DFT results

| crystal | system | theory | remark | result |
|---|---|---|---|---|
| gaseous ZnH(OtBu)⁺ | doublet, cation of: (tert-butoxo)hydridozinc | ωB97X-D3(BJ) | - | Zn–H distance (center to ligand) 1.505 Å; d(Zn–O) 1.906 Å; angle subtended at Zn by H and O 179 ° |
| gaseous ZnH(OMe)⁻ | doublet, anion of: hydrido(methoxo)zinc | ωB97X-D3(BJ) | the ion is at best metastable | Zn–H distance (center to ligand) 1.627 Å; d(Zn–O) 1.900 Å; angle subtended at Zn by H and O 122 ° |
| gaseous ZnH(OH) | name: hydrido(hydroxo)zinc | ωB97X-D3(BJ) | - | Zn–H distance (center to ligand) 1.514 Å; d(Zn–O) 1.777 Å; angle subtended at Zn by H and O 176 ° |
| gaseous ZnH(OEt) | name: ethoxohydridozinc | ωB97X-D3(BJ) | - | Zn–H distance (center to ligand) 1.514 Å; d(Zn–O) 1.776 Å; angle subtended at Zn by H and O 175 ° |
| gaseous ZnHBr | name: bromohydridozinc | ωB97X-D3(BJ) | - | d(Zn–H) 1.522 Å; d(Zn–Br) 2.236 Å; angle subtended at Zn by Br and H 180 ° |
| gaseous [ZnH(OH)]2 | - | PBE0-D3(BJ) | - | d(Zn-H), centre to ligand 1.516 Å; d(Zn-O), centre to ligand 1.937 Å; q(Zn) of the central atom, IAO 1.26 e; Q_Bader of the central Zn 1.02 e; distance between the two central atoms 2.990 Å |
| gaseous ZnH(OiPr) | - | PBE0-D3(BJ) | - | d(Zn-H), centre to ligand 1.497 Å; d(Zn-O), centre to ligand 1.765 Å; q(Zn) of the central atom, IAO 1.20 e; Q_Bader of the central Zn 0.94 e |
| the gas-phase ligand exchange ZnCl2 + AlH3 → ZnHCl + AlH2Cl | - | ωB97X-D3(BJ) | - | Zn-H bond length in the first product (bond formed by the reaction) 1.52 Å; first-product Mayer bond order for the newly created Zn–H bond 0.96; Hirshfeld partial charge on the Zn atom of the first product 0.45 e; length of the newly formed Al–Cl bond in the second product 2.10 Å; Mayer bond index for the Al-Cl bond formed in the second product 1.18; Hirshfeld partial charge q(Al) in the second product 0.52 e |
| gaseous ZnH(SiMe3) | - | PBE0-D3(BJ) | - | d(Zn-H), centre to ligand 1.550 Å; d(Zn-Si), centre to ligand 2.376 Å; q(Zn) of the central atom, IAO 0.95 e; Q_Bader of the central Zn 0.44 e |
| gaseous ZnH(OMe) | - | PBE0-D3(BJ) | - | d(Zn-H), centre to ligand 1.495 Å; d(Zn-O), centre to ligand 1.759 Å; q(Zn) of the central atom, IAO 1.20 e; Q_Bader of the central Zn 0.94 e |
| gaseous ZnH⁻ | singlet, anion of: zinc monohydride | ωB97X-D3(BJ) | - | d(Zn–H) 1.794 Å |
| gaseous ZnH(NEt2) | name: (diethylamido)hydridozinc | ωB97X-D3(BJ) | - | Zn–H distance (center to ligand) 1.526 Å; d(Zn–N) 1.824 Å; angle subtended at Zn by H and N 180 ° |